Simulation summary

transition-state theory on r²SCAN+rVV10 predicts that the reaction C8H20NSi* + H2 → SiMe2(nBu)(NMe2) + H* at a full inhibitor layer of butyl(dimethylamino)dimethylsilane (bound by SiMe2(nBu)(NMe2) → SiC8H20N* + ½ H2; 1.3 per nm²) on Cu(111) (clean surface) (10 Pa gas pressure, 1.48 nm² cell) (remark: this method missed its lab check on layers' densities and losses) has an activation energy for reaction out of the adsorbed state from the Arrhenius equation at 250 °C of 0.55 eV, a log10(ν / s⁻¹) of the reaction out of the adsorbed state at 250 °C of 10.2, a log10 of the first-order rate constant for reaction of the adsorbed species, in s⁻¹, at 250 °C of 4.9, a log10 of the backward rate constant (s⁻¹) at 250 °C of -1.4, a k$_B$ T² d ln k$_{des}$/dT for the gaseous product at 250 °C of 1.29 eV and a log10 of the pre-exponential of the product desorption step in s⁻¹ at 250 °C of 18.0. transition-state theory on r²SCAN+rVV10 predicts that the reaction Al(iBu)3 → C12H26Al* + H* (by C-H scission; Al(iBu)3 = triisobutylaluminium) at a full inhibitor layer of butanethiol (bound by BuSH → C4H9S* + ½ H2; 6.1 per nm²) on W(110) (clean surface) (10 Pa gas pressure, 1.48 nm² cell) (remark: not checked against measurements; from a constrained structure, not a true saddle; with estimated vibrations) has an activation energy for reaction out of the adsorbed state from the Arrhenius equation at 250 °C of 4.60 eV, a log10(ν / s⁻¹) of the reaction out of the adsorbed state at 250 °C of 11.8, a log10 of the first-order rate constant for reaction of the adsorbed species, in s⁻¹, at 250 °C of -32.5 and a log10 of the fraction of impinging molecules that react at 250 °C of -47.9. transition-state theory on ωB97M-V//r²SCAN+rVV10 gives the reaction O-H* + HfI4 → O-HfI3* + HI at a full inhibitor layer of (dimethylamino)trimethylsilane (bound by SiMe3(NMe2) + H* → SiC3H9* + C2H7N; 2.5 per nm²) on a-HfO$_2$ with a surface OH coverage of 6.7 per nm² (10 Pa gas pressure, 1.19 nm² cell) (remark: not checked against measurements; one patch of a glass that a learned potential made; with estimated vibrations) an activation energy for reaction out of the adsorbed state from the Arrhenius equation at 250 °C of 1.47 eV, a log10 of the backward rate constant (s⁻¹) at 250 °C of -0.3, a k$_B$ T² d ln k$_{des}$/dT for the gaseous product at 250 °C of 0.31 eV, a log10 of the rate coefficient for desorption of the gaseous product in s⁻¹ at 250 °C of 12.5 and a log10 of the fraction of impinging molecules that react at 250 °C of -5.2. transition-state theory on rev-vdW-DF2//r²SCAN+rVV10 gives the reaction Ru(acac)2(CO)2 → Ru(acac)2(CO)* + CO* (Ru(acac)2(CO)2 = bis(acetylacetonato)dicarbonylruthenium) at a full inhibitor layer of butanethiol (bound by BuSH → C4H9S* + ½ H2; 5.7 per nm²) on Ru(0001) (clean surface) (10 Pa gas pressure, 1.57 nm² cell) (remark: not checked against measurements; a surface atom is drawn up, over an unknown barrier; from a constrained structure, not a true saddle; with estimated vibrations) an activation energy for reaction out of the adsorbed state from the Arrhenius equation at 250 °C of 5.94 eV, a log10 of the first-order rate constant for reaction of the adsorbed species, in s⁻¹, at 250 °C of -45.8 and a log10 of the fraction of impinging molecules that react at 250 °C of -60.7. transition-state theory on r²SCAN+rVV10 gives the reaction Si-H* + MoF6 → Si-F* + MoHF5 on (0001) face of beta-Si$_3$N$_4$ carrying 6.0 silicon-hydrogen bonds and 6.0 NH groups per square nanometre (10 Pa gas pressure, 1.50 nm² cell) (remark: this method missed its lab check on sticking probabilities; includes a rearrangement of the surface; the adsorbed molecule has a nearly broken bond) an activation energy for reaction out of the adsorbed state from the Arrhenius equation at 250 °C of 2.10 eV, a log10(ν / s⁻¹) of the reaction out of the adsorbed state at 250 °C of 11.4 and a log10 of the first-order rate constant for reaction of the adsorbed species, in s⁻¹, at 250 °C of -8.9. transition-state theory on r²SCAN+rVV10 predicts that the reaction O-H* + HfCl4 → O-HfCl3* + HCl on rutile SnO$_2$(110) bearing 4.7 on-top (terminal) OH and 4.7 bridging OH per square nanometre (10 Pa gas pressure, 1.29 nm² cell) (remark: this method missed its lab check on sticking probabilities; sensitive to the slab's thickness) has an activation energy for reaction out of the adsorbed state from the Arrhenius equation at 250 °C of 0.81 eV, a log10(ν / s⁻¹) of the reaction out of the adsorbed state at 250 °C of 11.9, a log10 of the first-order rate constant for reaction of the adsorbed species, in s⁻¹, at 250 °C of 4.1, a log10 of the backward rate constant (s⁻¹) at 250 °C of 10.2 and a log10 of the fraction of impinging molecules that react at 250 °C of 0.0. transition-state theory on optB88-vdW//r²SCAN+rVV10 gives the reaction N-H* + Ru(tmm)(CO)3 → N-Ru(CO)3(tmm·H)* (Ru(tmm)(CO)3 = tricarbonyl(trimethylenemethane)ruthenium) on Si(100)-(2×1), with one NH2 and one H on each dimer, and every NH2 on the same side of the row (1.18 nm² cell, gas at 10 Pa) (remark: r2SCAN+rVV10 missed its lab check on sticking probabilities; the saddle may be that of another motion; with estimated vibrations) an activation energy for reaction out of the adsorbed state from the Arrhenius equation at 250 °C of 0.99 eV, a log10 of the first-order rate constant for reaction of the adsorbed species, in s⁻¹, at 250 °C of 2.2, a log10 of the backward rate constant (s⁻¹) at 250 °C of 7.5 and a log₁₀ of the forward reaction rate per surface site (s⁻¹) at 250 °C, back reaction ignored of -5.6. transition-state theory on rev-vdW-DF2//r²SCAN+rVV10 predicts that the reaction MoCl5 → MoCl4* + Cl* at a full inhibitor layer of 1,3-diisopropylimidazol-2-ylidene (bound by IiPr → C9H15N2* + ½ H2; 1.7 per nm²), less one molecule per cell, on clean (100)-oriented TiN surface (10 Pa gas pressure, 1.78 nm² cell) (remark: not checked against measurements; its electronic state is in doubt; with estimated vibrations) has an activation energy for reaction out of the adsorbed state from the Arrhenius equation at 400 °C of 0.87 eV, a log10 of the first-order rate constant for reaction of the adsorbed species, in s⁻¹, at 400 °C of 6.7, a log10 of the backward rate constant (s⁻¹) at 400 °C of 5.6 and a log₁₀ of the forward reaction rate per surface site (s⁻¹) at 400 °C, back reaction ignored of 4.1. transition-state theory on HSE06-D3(BJ)//r²SCAN+rVV10 gives the reaction Mo(CO)2(NO)* + H2 → Mo(CO)(NO)(H2)* + CO on amorphous WO3 with 4.1 OH per nm² (a model of tungsten's native oxide), carrying the product of O-H* + Mo(MeCp)(CO)2(NO) → O-Mo(CO)2(NO)* + MeCpH (10 Pa gas pressure, 1.46 nm² cell) (remark: not checked against measurements; an approximate top, which may be no true saddle; includes a rearrangement of the surface; one patch of a glass that a learned potential made; the precursor's own reaction is doubtful) an activation energy for reaction out of the adsorbed state from the Arrhenius equation at 250 °C of 1.35 eV and a log10 of the first-order rate constant for reaction of the adsorbed species, in s⁻¹, at 250 °C of 1.4. transition-state theory on r²SCAN+rVV10 predicts that the reaction MoOCl4 → MoOCl4(Cl)* (in which the surface's Si-Cl bond parts, with what it took from the surface in brackets) on alpha-cristobalite SiO$_2$(101) with a surface Cl concentration of 4.9 atoms nm⁻² (10 Pa gas pressure, 1.63 nm² cell) (remark: this method missed its lab check on sticking probabilities) has an activation energy for reaction out of the adsorbed state from the Arrhenius equation at 250 °C of 1.39 eV, a log10(ν / s⁻¹) of the reaction out of the adsorbed state at 250 °C of 11.4, a log10 of the first-order rate constant for reaction of the adsorbed species, in s⁻¹, at 250 °C of -2.0, a log10 of the backward rate constant (s⁻¹) at 250 °C of 1.6 and a log₁₀ of the forward reaction rate per surface site (s⁻¹) at 250 °C, back reaction ignored of -11.1. transition-state theory on HSE06-D3(BJ)//r²SCAN+rVV10 predicts that the reaction Ru(acac)(CO)2* + H2 → RuH(CO)2* + Hacac on amorphous Al2O3 with 7.2 OH per nm², carrying the product of O-H* + Ru(acac)2(CO)2 → O-Ru(acac)(CO)2* + Hacac (10 Pa gas pressure, 2.22 nm² cell) (remark: not checked against measurements; one patch of a glass that a learned potential made; the slab has a lower form) has an activation energy for reaction out of the adsorbed state from the Arrhenius equation at 250 °C of 0.90 eV, a log10 of the first-order rate constant for reaction of the adsorbed species, in s⁻¹, at 250 °C of 4.1, a log10 of the backward rate constant (s⁻¹) at 250 °C of 3.7, a k$_B$ T² d ln k$_{des}$/dT for the gaseous product at 250 °C of 0.90 eV, a log10 of the rate coefficient for desorption of the gaseous product in s⁻¹ at 250 °C of 9.8 and a log10 of the fraction of impinging molecules that react at 250 °C of -5.6. transition-state theory on optB88-vdW//r²SCAN+rVV10 predicts that the reaction Ru(EtCp)2 → C14H17Ru* + H* (by C-H scission; Ru(EtCp)2 = bis(ethylcyclopentadienyl)ruthenium) at a full inhibitor layer of butanethiol (bound by BuSH + OH* → C4H9S* + H2O; 4.1 per nm²) on amorphous MoO3 with 4.1 OH per nm² (a model of molybdenum's native oxide) (1.46 nm² cell, gas at 10 Pa) (remark: not checked against measurements; a higher saddle may lie on the way; a surface atom is drawn up, over an unknown barrier; from a constrained structure, not a true saddle; its electronic state is in doubt; one patch of a glass that a learned potential made; with estimated vibrations) has an activation energy for reaction out of the adsorbed state from the Arrhenius equation at 250 °C of 2.54 eV, a log10 of the first-order rate constant for reaction of the adsorbed species, in s⁻¹, at 250 °C of -10.9, a log10 of the backward rate constant (s⁻¹) at 250 °C of 5.3 and a log₁₀ of the forward reaction rate per surface site (s⁻¹) at 250 °C, back reaction ignored of -14.5. transition-state theory on HSE06-D3(BJ)//r²SCAN+rVV10 predicts that the reaction Mo(NtBu)2(NMe2)* + H2 → MoH(NtBu)2* + HNMe2 on hydroxylated monoclinic ZrO2(-111), with 4.5 bridging OH per nm², carrying the product of O-H* + Mo(NtBu)2(NMe2)2 → O-Mo(NtBu)2(NMe2)* + HNMe2 (10 Pa gas pressure, 1.33 nm² cell) (remark: not checked against measurements) has an activation energy for reaction out of the adsorbed state from the Arrhenius equation at 250 °C of 1.73 eV, a log10 of the first-order rate constant for reaction of the adsorbed species, in s⁻¹, at 250 °C of -6.1, a log10 of the backward rate constant (s⁻¹) at 250 °C of -3.4, a k$_B$ T² d ln k$_{des}$/dT for the gaseous product at 250 °C of 0.79 eV, a log10 of the rate coefficient for desorption of the gaseous product in s⁻¹ at 250 °C of 10.0 and a log10 of the fraction of impinging molecules that react at 250 °C of -18.8. transition-state theory on optB88-vdW//r²SCAN+rVV10 gives the reaction [C4H9S]* + MoCl5 → Cl* + [C4H9S]MoCl4 at a full inhibitor layer of butanethiol (bound by BuSH → C4H9S* + H*; 3.6 per nm²) on bare CoSi$_2$(111) with the surface stacking sequence Si/Co/Si (10 Pa gas pressure, 1.10 nm² cell) (remark: not checked against measurements; each molecule is taken to wait as the bound ion; the adsorbed precursor is ionized, so this holds only at about one per cell; with estimated vibrations) an activation energy for reaction out of the adsorbed state from the Arrhenius equation at 400 °C of 1.94 eV and a log10 of the first-order rate constant for reaction of the adsorbed species, in s⁻¹, at 400 °C of -3.3. transition-state theory on HSE06-D3(BJ)//r²SCAN+rVV10 predicts that the reaction O-H* + MoOCl4 → O-MoOCl3* + HCl on Si$_{0.5}$Ge$_{0.5}$(100) with OH on each dimer's Si and H on its Ge, on alternate sides of the row (10 Pa gas pressure, 1.22 nm² cell) (remark: r2SCAN+rVV10 missed its lab check on sticking probabilities; an electron probably moves on adsorption; its electronic state is in doubt; one random arrangement of the alloy) has an activation energy for reaction out of the adsorbed state from the Arrhenius equation at 250 °C of 0.79 eV and a log10 of the first-order rate constant for reaction of the adsorbed species, in s⁻¹, at 250 °C of 4.3. transition-state theory on optB88-vdW//r²SCAN+rVV10 predicts that the reaction CoCp(CO)2 → C7H4CoO2* + H* (by C-H scission; CoCp(CO)2 = dicarbonyl(cyclopentadienyl)cobalt) on Co(0001) (clean surface) (10 Pa gas pressure, 0.84 nm² cell) (remark: r2SCAN+rVV10 missed its lab check on sticking probabilities; with estimated vibrations) has an activation energy for reaction out of the adsorbed state from the Arrhenius equation at 250 °C of 0.84 eV, a log10 of the first-order rate constant for reaction of the adsorbed species, in s⁻¹, at 250 °C of 5.2 and a log10 of the fraction of impinging molecules that react at 250 °C of 0.0.